Task: estimate the HSE06 result for the CuCd2P2O8 (100) surface (P-1) (terminated by a half-occupied layer of Cu over O, from the bulk band edges).
Answer: electron affinity 3.7 eV

Q: What does HSE06 give for the PtSr4O6 (01-12) surface (R-3c) (terminated by a half-occupied layer of Sr over O, from the bulk band edges)?
A: The electron affinity is -1.4 eV.

Task: estimate the HSE06 result for the (001) surface of La2MgO4 (I4/mmm) (ending in O over La, from the bulk band edges).
Answer: electron affinity 1.6 eV

Q: What does r²SCAN give for the ordered In0.5Ga0.5N (001) surface (I-42d) (terminated by a half-occupied layer of N over InGa, from the bulk band edges)?
A: The electron affinity is 5.3 eV.

Task: estimate the HSE06 result for the GdFeO3-type RhBiO3 (100) surface (terminated by 2 O over Bi, from the bulk band edges).
Answer: electron affinity 3.9 eV

Task: estimate the HSE06 result for a (001)-oriented surface of barium hexafluoroarsenate (Ba(AsF6)2) (P1) (terminated by F over F, F and As, from the bulk band edges).
Answer: electron affinity 4.4 eV

Task: estimate the HSE06 result for the (10-11) surface of LaGaTeO6 (P-31c) (ending in half a plane of La over O, from the bulk band edges).
Answer: electron affinity 2.2 eV

Q: What does r²SCAN give for the (101) surface of Sr2Sn (Pnma) (ending in Sn over Sr, from the bulk band edges)?
A: The electron affinity is 2.5 eV.

Task: estimate the HSE06 result for the (001) surface of Ba2LaInSe4 (P2/m) (ending in half a plane of BaIn over 2 Se, from the bulk band edges).
Answer: electron affinity 2.2 eV

Task: estimate the HSE06 result for the Nb2Tl4S11 (001) surface (P-1) (terminated by S over Tl, from the bulk band edges).
Answer: electron affinity 3.5 eV

Q: What does r2SCAN+U give for the tetragonal spinel V2MnO4 (110) surface (I4_1/a) (terminated by a half-occupied layer of Mn over 2 O, from the bulk band edges)?
A: The electron affinity is 2.8 eV.

Task: estimate the HSE06 result for the VTl3Se4 (110) surface (I-43m) (terminated by a half-occupied layer of Tl over Se, from the bulk band edges).
Answer: electron affinity 3.2 eV

Q: What does r²SCAN give for a (110)-oriented surface of titanium orthosilicate (TiSiO4) (F-43m) (terminated by O over TiSiO2, from the bulk band edges)?
A: The electron affinity is 4.7 eV.

Q: What does HSE06 give for the calcite-type scandium orthoborate (10-17) surface (terminated by a half-occupied layer of ScO2 over BO, from the bulk band edges)?
A: The electron affinity is 2.0 eV.

Task: estimate the r2SCAN+rVV10 result for the ordered Sr0.25Ca0.75Te (201) surface (Cmmm) (terminated by SrCa3Te4 over SrCa3Te4, from the bulk band edges).
Answer: electron affinity 2.8 eV

Task: estimate the HSE06 result for the Ba3Sb2O6 (011) surface (P-1) (terminated by Sb over Ba, from the bulk band edges).
Answer: electron affinity 0.9 eV

Task: estimate the HSE06 result for a (010)-oriented surface of selenious anhydride (SeO2) (P2_12_12_1) (terminated by Se over O, from the bulk band edges).
Answer: electron affinity 2.8 eV

Q: What does r2SCAN+rVV10 give for the RuBiO5 (001) surface (P1) (terminated by O over 2 O, from the bulk band edges)?
A: The electron affinity is 6.7 eV.

Q: What does HSE06 give for the InBa3P3 (001) surface (Pnma) (terminated by a half-occupied layer of Ba over Ba, P, P, P, Ba, In, In, Ba, P, P, P, Ba, 2 Ba and Ba, from the bulk band edges)?
A: The electron affinity is 1.3 eV.

Task: estimate the r2SCAN+rVV10 result for a (130)-oriented surface of hafnium triselenide (HfSe3) (Cmcm) (terminated by Se over Se (out of HfSe), Hf (out of HfSe), Se and Se, from the bulk band edges).
Answer: electron affinity 4.9 eV

Task: estimate the r²SCAN result for the tetragonal palladium monosulfide (100) surface (terminated by Pd over 2 S, from the bulk band edges).
Answer: electron affinity 5.9 eV

Q: What does r2SCAN+rVV10 give for the HgAg2GeTe4 (110) surface (I-4) (terminated by Te over AgHg, from the bulk band edges)?
A: The electron affinity is 5.4 eV.

Q: What does r2SCAN+rVV10 give for the (100) surface of MgCdTe2 (Pmc21) (ending in CdTe over MgTe, from the bulk band edges)?
A: The electron affinity is 3.8 eV.

Task: estimate the r²SCAN result for the (001) surface of Ag2B2Se3S (C2) (ending in Ag over Se, from the bulk band edges).
Answer: electron affinity 3.0 eV

Task: estimate the HSE06 result for the double perovskite NbCoSr2O6 (311) surface (Fm-3m) (terminated by a half-occupied layer of Nb over SrO3, from the bulk band edges).
Answer: electron affinity 2.8 eV

Task: estimate the r²SCAN result for the Rb2CsSiF7 (100) surface (P4/mbm) (terminated by Rb over F, from the bulk band edges).
Answer: electron affinity -0.7 eV

Q: What does r2SCAN+U give for a (10-1)-oriented surface of nickel ultraphosphate (NiP4O11) (P2_1/c) (terminated by a half-occupied layer of O over a half-occupied layer of O, PO, P, PO, a half-occupied layer of O, 2 O, a half-occupied layer of O, 2 O, O, P, Ni, Ni, P, O, 2 O, 2 O, 2 O, 2 O, PO, P, PO, PO, P, PO, 2 O, 2 O, 2 O and 2 O, from the bulk band edges)?
A: The electron affinity is 4.2 eV.

Task: estimate the r²SCAN result for the 6H-zinc monosulfide (21-30) surface (P6_3mc) (terminated by ZnS over ZnS, from the bulk band edges).
Answer: electron affinity 3.7 eV
In the lab, ZnS (zincblende, F-43m) shows an electron affinity of 3.9 eV.

Q: What does HSE06 give for the Sr4Ba3O7 (011) surface (Immm) (terminated by a half-occupied layer of Ba over O, Ba, O and Sr, from the bulk band edges)?
A: The electron affinity is -0.2 eV.

Q: What does r²SCAN give for the HfSrGe2O7 (100) surface (C2) (terminated by GeO over O, from the bulk band edges)?
A: The electron affinity is 3.5 eV.

Q: What does r²SCAN give for the (100) surface of CaAg2GeS4 (I-42m) (ending in 2 S over CaAg2Ge, from the bulk band edges)?
A: The electron affinity is 4.5 eV.

Task: estimate the r²SCAN result for the BaMg2B2O6 (001) surface (P-1) (terminated by MgO over B, from the bulk band edges).
Answer: electron affinity 1.1 eV